CsTl2V3F12 (R-3m, rhombohedral); HSE06; computed direct gap E_g^dir: 3.18 eV; computed band-gap energy (incl. SOC): 3.18 eV
Hf2Ru3Si4 (C2/c, monoclinic); r2SCAN; DOS at the Fermi level (SOC included): 0.34 per eV per atom; E_coh with spin-orbit coupling: 6.31 eV per atom
Eu2CdTl (Fm-3m); r2SCAN; average volume per atom: 30.4 Å³ per atom
CsLiGa2H8 (R-3, rhombohedral); r2SCAN; E_form: -0.21 eV per atom
potassium tantalum fluoride (Pnma, orthorhombic); HSE06; computed bandgap: 7.90 eV
Sc6PdZn5 (Cmmm, orthorhombic); r2SCAN; width of the hyperbolic region: 0.00 eV; average imaginary part of the interband relative permittivity (800–2500 nm): 21
Cs2LiLaAt6 (Fm-3m, cubic); r²SCAN+rVV10; average volume per atom: 47.8 Å³ per atom
Rb3Ag2SrF9 (C2/m, monoclinic); r2SCAN; NN Ag–F separation: 2.15 Å; NN Sr–F separation: 2.34 Å; NN Rb–F separation: 3.00 Å
Mg2Ir3PtSi4 (P-4m2); r2SCAN; width of the hyperbolic region: 0.00 eV; average imaginary part of the interband relative permittivity (800–2500 nm): 38
KLi2NbSe4 (I-42m, tetragonal); HSE06; computed bandgap: 2.34 eV
Mg5Pt6Zn (Immm, orthorhombic); r2SCAN; average volume per atom: 15.2 Å³ per atom
Nb4Mn2In5 (P2/m, monoclinic); r2SCAN; average volume per atom: 18.9 Å³ per atom
Sr2Pt2O7 (Fd-3m); r2SCAN; net magnetic moment μ: 0.18 μB/atom
ThCr2Si2 (I4/mmm, tetragonal); r2SCAN; average Bader volume of Th: 22.2 Å3; average Bader volume of Cr: 13.4 Å3; average Bader volume of Si: 20.3 Å3
W2(HPO4)3(PO4) (P1); r²SCAN+U; conduction-band effective mass along a: 0.98 m_e
CaSc4Cu5 (P4/mmm, tetragonal); r2SCAN; intraband plasma frequency: 4.43 eV; rms band velocity at the Fermi level: 4.68 ×10⁵ m/s; figure of merit ρ_0λ: 12.2 ×10⁻¹⁶ Ω m²; minimum plasma frequency: 3.06 eV; highest plasma frequency ω_p in any direction: 4.97 eV; ρλ product along the best axis: 10.0 ×10⁻¹⁶ Ω m²
Y12Co6Sn (Im-3, cubic); r2SCAN; Sn 5p PDOS per atom integrated over occupied states: 3.3; Sn 5p-band center vs. E_F (occupied states): -2.07 eV
Ti6InBi (Pm-3, cubic); r2SCAN; volume dependence of the magnetic moment, ∂ln m/∂ln V: 0.54; inverse volume compressibility: 108 GPa
C32H28F6N8O4Zn (P-1, triclinic); r²SCAN+rVV10; average volume per atom: 9.7 Å³ per atom
Na2Ca3PuO6 (C2/m); r2SCAN; electron effective mass for density of states calculations: 14 m_e; effective density of states in the conduction band at 300 K: 1.4e+21 cm^-3; energy of the next same-spin conduction band above the lowest conduction band: 0.53 eV; m_h*: 15 m_e; DOS effective mass m*_DOS (holes): 8.8 m_e; effective DOS N_v (T = 300 K): 6.6e+20 cm^-3
SrIrF6 (C2/m); HSE06; computed direct gap E_g^dir: 2.16 eV
CaCrIrO6 (P-31c, trigonal); r2SCAN; E(VB) − E(VB−1) in the spin channel of the valence-band maximum: 0.00 eV
Cs3LaSm2S6 (C2/m, monoclinic); HSE06 (remark: 4f levels left out); computed bandgap: 3.11 eV
TlBa2Nb3O10 (P4/mmm, tetragonal); r2SCAN; m* of holes parallel to the (001) plane: 1.4 m_e